DFT results

Compound & Symmetry & Case & Functional & Mean transverse strain [%] \\
\hline
Ge₂As₂Te₅ & #164 & -2.25% uniaxial strain along [11-20] & r²SCAN+rVV10 & 0.686 \\
BaZnGa₂Al & #119 & +1% uniaxial strain along [001] & DFT (r2SCAN) & -0.316 \\
K₂FeGeTe₄ & #121 & +1% uniaxial strain along [001] & DFT (r2SCAN) & -0.194 \\
chalcopyrite MgSiP₂ & - & -1.5% uniaxial strain along [001] & DFT (r2SCAN) & 0.546 \\